{"formula": "3C-SiC", "sg": "F-43m, no. 216", "case": "carbon-phosphorus pair (CSi–PSi), polytype 3C, total charge Q = +1, local symmetry Cs", "xc": "r2SCAN meta-GGA", "average distance between the defect C atom and 4 neighboring C atoms [Å]": 1.686, "mean P–C distance (defect P to 4 C neighbours) [Å]": 1.838, "total spin moment m_spin [Bohr magnetons]": 0}
{"formula": "NiSi2", "sg": "Fm-3m", "case": "interstitial H, another low site, H next to 1 Ni, 1.57 Å from the nearest ideal Ni site", "xc": "r²SCAN+rVV10 on rescaled r²SCAN geometries", "remark": "not checked against measurements", "ZPE-uncorrected site energy measured from the r2SCAN-preferred hydrogen site (coordination of 8 Si and 6 Ni) [eV]": 0.24}
{"formula": "bulk diffusion of Mg in fcc Rh", "xc": "RPBE", "remark": "the same calculation in r2SCAN missed its lab check", "Em of the Mg–vacancy complex on Rh sites [eV]": 1.68}
{"formula": "amorphous mixed oxide of indium, gallium and zinc in the atomic proportions 2:1:2", "case": "O atom (bonded to 2 In and 2 Zn; to 2 In, 1 Ga and 1 Zn without the defect; 3.93 Å from the defect) at an O vacancy with one H 2.1 Å away (charge -1; as H on metal; the missing O was bonded to 3 In and 1 Zn; the metals nearest to the vacant site are Zn at 1.7 Å, In at 1.7 Å, In at 2.1 Å, In at 2.6 Å and Zn at 3.6 Å)", "xc": "LAK on r²SCAN geometries", "remark": "such values missed their lab check; a learned potential made the glass; it may ionize in a larger cell; metals trap two of the electrons, and in HSE06 such forms are almost never as stable as charge +1", "¹⁷O QCC (C_Q) [MHz]": 2.54}
{"formula": "SiCH3 on a ScSi(010) surface terminated by both Sc and Si atoms (indexed with c < a < b)", "xc": "optB88-vdW//rev-vdW-DF2", "remark": "the same calculation in rev-vdW-DF2 missed its lab check", "formation energy taking CH4(g), SiH4(g) and H2(g) as reference states [eV]": -0.12}
{"formula": "amorphous indium-zinc oxide (2:1 In:Zn)", "case": "O vacancy holding one H (charge +1)", "xc": "r2SCAN meta-GGA", "remark": "not checked against measurements; a learned potential made the glass; with the core hole its sign may differ; some sites aren't minima in HSE06; some sites include a lasting rearrangement of the glass", "spread (1σ) of the initial-state O 1s BE shift among 24 sites, each the average over O atoms within 4 Å of the defect, relative to the same atoms in the defect-free structure [eV]": 0.10}
{"formula": "a-InGaZnO4 cooled at a rate of 270 × 10¹² K/s", "case": "O atom (bonded to 2 In and 2 Zn; to 3 In and 1 Zn without the defect; 2.26 Å from the defect) at an O vacancy with one H 4.6 Å away (charge +1; as H on metal; the missing O was bonded to 1 In and 3 Zn; the metals nearest to the vacant site are Zn at 1.9 Å, Zn at 2.3 Å, In at 2.6 Å, Zn at 2.9 Å and Ga at 3.2 Å)", "xc": "r2SCAN meta-GGA", "remark": "such values missed their lab check; a learned potential made the glass; includes a lasting rearrangement of the glass", "¹⁷O QCC (C_Q) [MHz]": 2.66, "EFG asymmetry parameter η": 0.84}
{"formula": "a-Ga2O3", "case": "O atom (bonded to 3 Ga; 2.19 Å from the defect) at an O vacancy with one H 2.5 Å away (charge -1; as H on metal; the missing O was bonded to 3 Ga; the metals nearest to the vacant site are Ga at 1.1 Å, Ga at 1.6 Å, Ga at 2.5 Å, Ga at 3.1 Å and Ga at 3.4 Å)", "xc": "r2SCAN meta-GGA", "remark": "such values missed their lab check; a learned potential made the glass; metals trap two of the electrons", "¹⁷O QCC (C_Q) [MHz]": 6.69, "EFG asymmetry parameter η": 0.61}
{"formula": "amorphous mixed oxide of indium, gallium and zinc in the atomic proportions 4:1:1", "case": "O atom (bonded to 2 In and 1 Zn; 3.60 Å from the defect) at interstitial H (charge -1; as H on metal; nearest metals Zn at 1.6 Å, In at 1.9 Å, Ga at 2.8 Å, In at 2.9 Å and Ga at 3.0 Å)", "xc": "r2SCAN meta-GGA", "remark": "not checked against measurements; a learned potential made the glass; usually not the lowest form at this charge; includes a lasting rearrangement of the glass; without the cell's charged background, about 0.2 eV higher per unit of positive charge; with the core hole its sign may differ", "initial-state O 1s core-level binding energy shift relative to the O average in the defect-free film [eV]": -0.08, "initial-state O 1s core-level binding energy shift relative to the same atom in the defect-free structure [eV]": 0.23}
{"formula": "amorphous mixed oxide of indium, gallium and zinc in the atomic proportions 2:3:1", "case": "O atom (bonded to 1 In and 2 Ga; 2.59 Å from the defect) at interstitial H (charge -1; as H on metal; nearest metals In at 1.7 Å, In at 3.0 Å, Ga at 3.1 Å, Ga at 3.3 Å and Ga at 3.6 Å)", "xc": "r2SCAN meta-GGA", "remark": "not checked against measurements; a learned potential made the glass; usually not the lowest form at this charge; without the cell's charged background, about 0.2 eV higher per unit of positive charge; with the core hole its sign may differ", "initial-state O 1s core-level binding energy shift relative to the O average in the defect-free film [eV]": -0.45, "initial-state O 1s core-level binding energy shift relative to the same atom in the defect-free structure [eV]": -0.23}
{"formula": "near-interface N_O in an a-SiO2/a-InGaZnO4 stack", "case": "1.3 Å into the amorphous InGaZnO4 from interface 1, at a site bonded to 1 Ga + 2 In, Fermi level at the VBM of amorphous InGaZnO4, against N2 molecules and O2 molecules", "xc": "r2SCAN meta-GGA", "remark": "one site in one model; not converged with the cell's size; not checked against measurements", "ΔHf (q = +1) [eV]": 4.18}
{"formula": "elementary step SiHCl3* → SiHCl2* + Cl* on Mo3Si(110) (Si termination) with N(CH3)2 pre-adsorbed at 3.7 per nm²", "case": "A = 1.35 nm²", "xc": "rev-vdW-DF2", "remark": "this method missed its lab check on clean surfaces' barriers; the barrier may be too high, as the path starts above the reactants' lowest state; the search may have missed a lower arrangement of the layer; a lower path may have been missed; DFT didn't follow the whole path", "Ea from the adsorbed reactant [eV]": 1.19, "apparent activation energy relative to the gas-phase reactant [eV]": 0.85}
{"formula": "amorphous Ga-Zn oxide (Ga:Zn = 1:2)", "case": "Zn atom (bonded to 4 O; 3.20 Å from the defect) at an O vacancy holding one H (charge +1; as H on metal; the missing O was bonded to 2 Ga and 1 Zn; nearest metals Ga at 2.1 Å, Zn at 2.3 Å, Ga at 2.4 Å, Ga at 3.0 Å and Zn at 3.2 Å)", "xc": "HSE06 on r²SCAN geometries", "remark": "such values missed their lab check; a learned potential made the glass; includes a lasting rearrangement of the glass", "⁶⁷Zn NQCC (C_Q) [MHz]": -11.8}
{"formula": "YAG (Y3Al5O12)", "case": "cadmium on the aluminum site (CdAl), 16a site, CN = 6 (O), d_avg = 1.92 Å", "xc": "HSE06 hybrid DFT", "remark": "a lower state may be missing; the host's gap may be too narrow; not checked against measurements", "trap level Et − Ev (0/+) [eV]": 0.82, "trap depth Ec − Et (0/+) [eV]": 5.47, "trap level Et − Ev (-/0) [eV]": 1.12, "trap depth Ec − Et (-/0) [eV]": 5.17}
{"formula": "F/NH-terminated β-Si3N4(0001) (6.0 F/nm², 6.0 NH/nm²)", "case": "etch step (*N)SiF3 + Cl(g) → *N• + SiClF3(g) (Cl• breaking the last Si-N back bond, from the Si side; once the site has reacted with 2 HF), cell area 1.50 nm²", "xc": "transition-state theory on HSE06-D3(BJ)//r²SCAN+rVV10 with a ωB97M-V cluster correction", "remark": "r2SCAN+rVV10 missed its lab check on barriers; semilocal DFT tends to lower or remove radicals' barriers; without the halogen atom's spin-orbit coupling", "log10(rate/s⁻¹) per free site, from the gas at 1 Torr and 25 °C": -3.4, "log10(rate/s⁻¹) per free site, from the gas at 1 Torr and 250 °C": -0.4, "log10(rate/s⁻¹) per free site, from the gas at 1 Torr and 600 °C": 1.3}
{"formula": "hexagonal La2O3", "sg": "P-3m1, no. 164", "case": "hafnium-nitrogen pair (HfLa–NO), defect charge 0, O site with CN = 4, host d(O–La) = 2.37–2.45 Å", "xc": "r2SCAN meta-GGA", "remark": "such values missed their lab check", "initial-state O 1s core-level shift (CLS) in binding energy vs. pristine bulk, mean over 3 atoms 2.2 Å from the defect centre [eV]": 0.45, "initial-state O 1s core-level shift (CLS) in binding energy vs. pristine bulk, mean over 3 atoms 3.9 Å from the defect centre [eV]": 0.00, "average initial-state O 1s core-level shift (CLS, binding-energy scale) from pristine bulk for 3 atoms in the shell 4.0 Å from the defect center, lower in value of the shell's 2 environments [eV]": -0.16, "O 1s BE shift vs. defect-free bulk in the initial-state approximation (single atom 4.0 Å from the defect centre, higher-valued of 2 environments at this distance) [eV]": 0.05}